Q: What does ωB97M-V/SMD//B3LYP-D4 give for neutral Si–Ge bond hydrolysis in Si(GeH$_3$)(OH)$_2$–GeH$_3$ (SiGe cluster model) in water (6 further explicit waters, in pure water, an alternative to the lowest path found, direct path with no adduct) (remark: this method missed its lab check; ωB97M-V's barriers for Ge and SiGe are far above those from measured etch rates)?
A: The Gibbs energy of activation at 25 °C taken as the largest increase from the reactants or any preceding minimum is 74.5 kJ mol⁻¹.

Q: What does r2SCAN-D4/SMD//B3LYP-D4 give for HF-induced splitting of Si(OH)$_2$F-OSiH$_3$ (SiO$_2$ model cluster) at its Si–O bond under aqueous conditions (2 further explicit waters, etchant at 1 mol/L, associative path) (remark: this method missed its lab check)?
A: The Gibbs energy of activation at 25 °C taken as the largest increase from the reactants or any preceding minimum is 36.8 kJ mol⁻¹ and the base-10 logarithm of the per-bond Eyring rate in s⁻¹ at 25 °C and an etchant concentration of 1 mol L⁻¹ is 6.3.

Task: estimate the PBE0-D3(BJ)/SMD//B3LYP-D4 result for the aqueous Si(OH)$_3$-F + H2O reaction (Si-F cleavage) (2 further explicit waters, in pure water, an alternative to the lowest path found, associative path) (remark: this method missed its lab check).
Answer: Gibbs energy of activation at 25 °C taken as the largest increase from the reactants or any preceding minimum 82.3 kJ mol⁻¹

Q: What does LC-ωPBE-D3(BJ)/SMD//B3LYP-D4 give for the aqueous oxidation of the Si-Ge bond of Si(OH)-Ge at a corner of a ten-atom cage cut from silicon and capped with H, as on a (111) face, with Si elsewhere (a cluster model of SiGe) by peracetic acid (3 further explicit waters, etchant at 1 mol/L, multistep oxidation) (remark: this method missed its lab check; ωB97M-V's barriers for Ge and SiGe are far above those from measured etch rates)?
A: The Gibbs energy of activation at 25 °C taken as the largest increase from the reactants or any preceding minimum is 108.6 kJ mol⁻¹ and the base-10 logarithm of the per-bond Eyring rate in s⁻¹ at 25 °C and an etchant concentration of 1 mol L⁻¹ is -6.2.

Task: estimate the ωB97M-V/SMD//B3LYP-D4 result for the oxidation of the silicon model compound Si(SiH$_3$)$_3$–H at the Si–H bond with HO$_2$⁻ in water (4 further explicit waters, etchant at 1 mol/L, an alternative to the lowest path found, one-step oxidation) (remark: this method missed its lab check; probably too high, as this functional overestimates saddles with a long O-O bond).
Answer: Gibbs energy of activation at 25 °C taken as the largest increase from the reactants or any preceding minimum 99.2 kJ mol⁻¹

Task: estimate the r2SCAN-D4/SMD//B3LYP-D4 result for the aqueous cleavage of the Si-As bond of SiF3-AsH2 (a cluster model of arsenic-doped silicon) by HF (3 further explicit waters, etchant at 1 mol/L, an alternative to the lowest path found, associative path) (remark: this method missed its lab check; a structure keeps a stray imaginary mode).
Answer: Gibbs energy of activation at 25 °C taken as the largest increase from the reactants or any preceding minimum 35.8 kJ mol⁻¹

Q: What does LC-ωPBE-D3(BJ)/SMD//B3LYP-D4 give for the aqueous cleavage of the Si-Si bond of Si(OH)F-Si on an edge of a ten-atom silicon cage capped with H, as on a (100) face (a cluster model of silicon), by HF with H$_3$O⁺ (3 further explicit waters, etchant at 1 mol/L, its parts already together, associative path) (remark: this method missed its lab check)?
A: The Gibbs energy of activation at 25 °C taken as the largest increase from the reactants or any preceding minimum is 107.7 kJ mol⁻¹ and the log10 of the per-bond transition state theory rate in s⁻¹ at 25 °C with 1 M preformed etchant complex is -6.1.

Q: What does ωB97M-V/C-PCM//B3LYP-D4 give for the aqueous cleavage of the Si-N bond of SiF3-NHSiH3 (a cluster model of silicon nitride) by HF (4 further explicit waters, etchant at 1 mol/L, associative path) (remark: this method missed its lab check; ωB97M-V's Si-N barriers are far below those from measured etch rates)?
A: The Gibbs energy of activation at 25 °C taken as the largest increase from the reactants or any preceding minimum is 52.2 kJ mol⁻¹ and the base-10 logarithm of the per-bond Eyring rate in s⁻¹ at 25 °C and an etchant concentration of 1 mol L⁻¹ is 3.7.

Q: What does r2SCAN-D4/SMD//B3LYP-D4 give for Ge–H bond oxidation in GeH(GeH$_3$)(OH)-H (germanium cluster model) by aqueous H$_2$O$_2$ (3 further explicit waters, etchant at 1 mol/L, an alternative to the lowest path found, one-step oxidation) (remark: this method missed its lab check; ωB97M-V's barriers for Ge and SiGe are far above those from measured etch rates)?
A: The Gibbs energy of activation at 25 °C taken as the largest increase from the reactants or any preceding minimum is 81.7 kJ mol⁻¹.

Task: estimate the ωB97M-V/SMD//B3LYP-D4 result for the aqueous oxidation of the Si-Si bond of SiH(OH)$_2$-SiH$_3$ (a silicon cluster model) by peracetic acid with HF (3 further explicit waters, etchant at 1 mol/L, its parts already together, multistep oxidation) (remark: this method missed its lab check).
Answer: Gibbs energy of activation at 25 °C taken as the largest increase from the reactants or any preceding minimum 69.9 kJ mol⁻¹ and log10 of the per-bond transition state theory rate in s⁻¹ at 25 °C with 1 M preformed etchant complex 0.5

Q: What does r2SCAN-D4/SMD//B3LYP-D4 give for the aqueous-phase reaction of H2O with Si(OH)$_3$-SiH$_2$F (Si cluster model) that breaks the Si-Si bond (3 further explicit waters, in pure water, associative path) (remark: this method missed its lab check)?
A: The Gibbs energy of activation at 25 °C taken as the largest increase from the reactants or any preceding minimum is 91.7 kJ mol⁻¹ and the log10 of the per-bond transition state theory rate in s⁻¹ at 25 °C in pure H2O is -3.3.

Q: What does PBE0-D3(BJ)/SMD//B3LYP-D4 give for the aqueous cleavage of the Si-O bond of Si(NH2)2(OH)-OSiH3 (a cluster model of silicon oxynitride) by HO2⁻ (keeping its O-O bond) (3 further explicit waters, etchant at 1 mol/L, associative path) (remark: this method missed its lab check; probably overstates the barrier, as another protonated group would leave first)?
A: The free energy of activation ΔG$_{act}$ (25 °C, max. rise from reactants or any prior minimum, even off-path) is 56.8 kJ mol⁻¹ and the base-10 logarithm of the per-bond Eyring rate in s⁻¹ at 25 °C and an etchant concentration of 1 mol L⁻¹ is 2.9.

Q: What does r2SCAN-D4/SMD//B3LYP-D4 give for Si-O bond rupture in the Si(CF$_3$)(OH)$_2$-OSiH$_3$ model cluster by acid hydrolysis with H$_3$O⁺(aq), representing a low-k film or a silane monolayer (3 further explicit waters, etchant at 1 mol/L, associative path) (remark: this method missed its lab check; probably too high, as the hydronium must stay beside the bond)?
A: The Gibbs energy of activation at 25 °C taken as the largest increase from the reactants or any preceding minimum is 80.0 kJ mol⁻¹ and the base-10 logarithm of the per-bond Eyring rate in s⁻¹ at 25 °C and an etchant concentration of 1 mol L⁻¹ is -1.2.

Q: What does ωB97M-V/C-PCM//B3LYP-D4 give for aqueous Si-O scission with the HF/H$_3$O⁺ pair as the etchant (Si(OH)$_3$-OSi(OH)$_2$F cluster for SiO$_2$) (3 further explicit waters, etchant at 1 mol/L, its parts already together, associative path) (remark: this method missed its lab check; a lower path may exist)?
A: The Gibbs energy of activation at 25 °C taken as the largest increase from the reactants or any preceding minimum is 65.0 kJ mol⁻¹ and the log10 of the per-bond transition state theory rate in s⁻¹ at 25 °C with 1 M preformed etchant complex is 1.4.

Q: What does ωB97M-V/C-PCM//B3LYP-D4 give for Ga-N bond breaking by F⁻(aq) in GaN modeled as a Ga(NH$_2$)$_2$(NH$_3$)-NHGa(NH$_2$)$_2$(NH$_3$) cluster (3 further explicit waters, etchant at 1 mol/L, a path on which the metal first binds the new group) (remark: this method missed its lab check; the metal has fewer neighbors than in many solids, so may react far more easily than its film; the metal may hold too few waters; ωB97M-V's barriers on metals are below measured ones; forms with a further bridge, which can be much lower, were left out)?
A: The Gibbs energy of activation at 25 °C taken as the largest increase from the reactants or any preceding minimum is 53.2 kJ mol⁻¹ and the base-10 logarithm of the per-bond Eyring rate in s⁻¹ at 25 °C and an etchant concentration of 1 mol L⁻¹ is 3.5.

Q: What does ωB97M-V/SMD//B3LYP-D4 give for the reaction of the ZrO$_2$ model cluster Zr(OH)$_3$-OZr(OH)$_3$ with HF$_2$⁻ and NH$_4$⁺ in water that breaks the Zr–O bond (3 further explicit waters, etchant at 1 mol/L, its parts already together, a path on which the metal first binds the new group) (remark: this method missed its lab check; the metal has fewer neighbors than in many solids, so may react far more easily than its film; the metal may hold too few waters; ωB97M-V's barriers on metals are below measured ones; forms with a further bridge, which can be much lower, were left out)?
A: The Gibbs energy of activation at 25 °C taken as the largest increase from the reactants or any preceding minimum is 47.7 kJ mol⁻¹ and the log10 of the per-bond transition state theory rate in s⁻¹ at 25 °C with 1 M preformed etchant complex is 4.4.